DFT results

wurtzite GaN with Ca on 8.33% of the cation sites and Hf on 8.33% of the cation sites ((0001) film at 0% biaxial strain, one quasi-random Ga40Ca4Hf4N48 cell) was studied in r2SCAN+rVV10, where its mean Z*⊥(Ga), perpendicular to c equals 2.67 e, its mean BEC of Ga along c equals 2.79 e, its mean Z*⊥(Ca), perpendicular to c equals 2.18 e, its mean BEC of Ca along c equals 2.38 e, its mean Z*⊥(Hf), perpendicular to c equals 3.54 e and its mean BEC of Hf along c equals 4.16 e.
boron-doped wurtzite GaN (16.7% of cation sites) ((0001) film at -2% biaxial strain, one quasi-random Ga40B8N48 cell) was studied in r2SCAN+rVV10, where its mean Z*⊥(Ga), perpendicular to c equals 2.59 e, its mean BEC of Ga along c equals 2.75 e, its mean Z*⊥(B), perpendicular to c equals 2.37 e, its mean BEC of B along c equals 2.47 e, its mean Z*⊥(N), perpendicular to c equals -2.55 e and its mean BEC of N along c equals -2.70 e.
Within r2SCAN+rVV10, Ga-doped monoclinic ZrO2 (P21/c) with Ga on 12.5% of cation sites and charge-compensating vacancies on 3.12% of O sites (clamped to the polar phase's (001) plane at -2% biaxial strain, in its own lowest orientation, one quasi-random Zr28Ga4O62 cell) is found to have a Z*(Ga), mean of 3.59 e, a Z*(Zr), mean of 5.23 e and a Z*(O), mean of -2.59 e.
Within r2SCAN+rVV10, wurtzite-structure GaN containing 4.17 at.% magnesium and 2.08 at.% niobium relative to total cations (stress-free, one quasi-random Ga45Mg2NbN48 cell) is found to have a mean Z*⊥(Ga), perpendicular to c of 2.65 e, a mean BEC of Ga along c of 2.78 e, a mean Z*⊥(Mg), perpendicular to c of 1.86 e, a mean BEC of Mg along c of 1.99 e, a mean Z*⊥(Nb), perpendicular to c of 3.85 e and a mean BEC of Nb along c of 4.51 e.
wurtzite GaN with Mg on 8.33% of the cation sites and O on 8.33% of the anion sites (stress-free, one quasi-random Ga44Mg4N44O4 cell) was studied in r2SCAN+rVV10, where its mean Z*⊥(Ga), perpendicular to c equals 2.63 e, its mean BEC of Ga along c equals 2.75 e, its mean Z*⊥(Mg), perpendicular to c equals 1.95 e, its mean BEC of Mg along c equals 2.03 e, its mean Z*⊥(N), perpendicular to c equals -2.58 e and its mean BEC of N along c equals -2.70 e.
wurtzite-structure GaN containing 12.5 at.% zinc and 12.5 at.% titanium relative to total cations (stress-free, one quasi-random Ga36Zn6Ti6N48 cell) was studied in r2SCAN+rVV10, where its mean Z*⊥(Ga), perpendicular to c equals 2.72 e, its mean BEC of Ga along c equals 2.84 e, its mean Z*⊥(Ti), perpendicular to c equals 3.52 e, its mean BEC of Ti along c equals 3.94 e, its mean Z*⊥(Zn), perpendicular to c equals 1.91 e and its mean BEC of Zn along c equals 2.11 e.
Within r2SCAN+rVV10, charge-compensated Ga-doped tetragonal Hf0.5Zr0.5O2 (P42/nmc) with Ga on 6.25% of cation sites and vacancies on 1.56% of O sites (clamped to the polar phase's (001) plane at -3% biaxial strain, in its own lowest orientation, one quasi-random Hf15Zr15Ga2O63 cell) is found to have a Z*(Ga), mean of 3.30 e, a Z*(Hf), mean of 5.24 e, a Z*(Zr), mean of 5.37 e and a Z*(O), mean of -2.63 e.
Within r2SCAN+rVV10, boron-doped wurtzite GaN (8.33% of cation sites) (stress-free, one quasi-random Ga44B4N48 cell) is found to have a mean Z*⊥(Ga), perpendicular to c of 2.62 e, a mean BEC of Ga along c of 2.76 e, a mean Z*⊥(B), perpendicular to c of 2.37 e, a mean BEC of B along c of 2.42 e, a mean Z*⊥(N), perpendicular to c of -2.60 e and a mean BEC of N along c of -2.73 e.
Within r2SCAN+rVV10, charge-compensated Ga-doped tetragonal Hf0.5Zr0.5O2 (P42/nmc) with Ga on 12.5% of cation sites and vacancies on 3.12% of O sites (clamped to the polar phase's (111) plane at +2% biaxial strain, in its own lowest orientation, one quasi-random Hf14Zr14Ga4O62 cell) (remark: the tetragonal cell is distorted, and is tetragonal only on average) is found to have a Z*(Ga), mean of 3.32 e, a Z*(Hf), mean of 5.14 e, a Z*(Zr), mean of 5.28 e and a Z*(O), mean of -2.57 e.
monoclinic ZrO2, space group P21/c, with Ga on 6.25% and V on 6.25% of cation sites (stress-free, one quasi-random Zr28Ga2V2O64 cell) was studied in r2SCAN+rVV10, where its Z*(Ga), mean equals 3.54 e, its Z*(Zr), mean equals 5.34 e, its Z*(V), mean equals 5.60 e and its Z*(O), mean equals -2.62 e.
lanthanum-doped wurtzite GaN (16.7% of cation sites) ((0001) film at +3% biaxial strain, one quasi-random Ga40La8N48 cell) was studied in r2SCAN+rVV10, where its mean Z*⊥(Ga), perpendicular to c equals 2.74 e, its mean BEC of Ga along c equals 2.78 e, its mean Z*⊥(La), perpendicular to c equals 3.79 e, its mean BEC of La along c equals 4.10 e, its mean Z*⊥(N), perpendicular to c equals -2.91 e and its mean BEC of N along c equals -3.00 e.
lutetium-doped wurtzite GaN (33.3% of cation sites) ((0001) film at +1% biaxial strain, one quasi-random Ga32Lu16N48 cell) was studied in r2SCAN+rVV10, where its mean Z*⊥(Ga), perpendicular to c equals 2.73 e, its mean BEC of Ga along c equals 2.81 e, its mean Z*⊥(Lu), perpendicular to c equals 2.83 e, its mean BEC of Lu along c equals 3.25 e, its mean Z*⊥(N), perpendicular to c equals -2.77 e and its mean BEC of N along c equals -2.95 e.
wurtzite-structure GaN containing 25 at.% zinc and 8.33 at.% tungsten relative to total cations (stress-free, one quasi-random Ga32Zn12W4N48 cell) was studied in r2SCAN+rVV10 (remark: the gap is narrow, which makes responses unsure), where its mean Z*⊥(Ga), perpendicular to c equals 2.75 e, its mean BEC of Ga along c equals 2.87 e, its mean Z*⊥(W), perpendicular to c equals 3.43 e, its mean BEC of W along c equals 4.07 e, its mean Z*⊥(Zn), perpendicular to c equals 1.96 e and its mean BEC of Zn along c equals 2.09 e.
gadolinium-doped wurtzite GaN (8.33% of cation sites) (stress-free, one quasi-random Ga44Gd4N48 cell) was studied in r2SCAN+rVV10, where its mean Z*⊥(Ga), perpendicular to c equals 2.66 e, its mean BEC of Ga along c equals 2.78 e, its mean Z*⊥(Gd), perpendicular to c equals 3.18 e, its mean BEC of Gd along c equals 3.47 e, its mean Z*⊥(N), perpendicular to c equals -2.71 e and its mean BEC of N along c equals -2.84 e.
tetragonal (P42/nmc) ZrO2 with Ga on 3.12% of the cation sites, Sc on 3.12% of the cation sites and compensating vacancies on 1.56% of the O sites (stress-free, one quasi-random Zr30GaScO63 cell) was studied in r2SCAN+rVV10, where its Z*(Ga), mean equals 3.29 e, its Z*(Zr), mean equals 5.41 e, its Z*(Sc), mean equals 3.93 e and its Z*(O), mean equals -2.69 e.
Within r2SCAN+rVV10, tetragonal (P42/nmc) Hf0.5Zr0.5O2 with Ga on 6.25% of the cation sites, Sc on 6.25% of the cation sites and compensating vacancies on 3.12% of the O sites (stress-free, one quasi-random Hf14Zr14Ga2Sc2O62 cell) is found to have a Z*(Ga), mean of 3.26 e, a Z*(Hf), mean of 5.25 e, a Z*(Zr), mean of 5.31 e, a Z*(Sc), mean of 3.96 e and a Z*(O), mean of -2.62 e.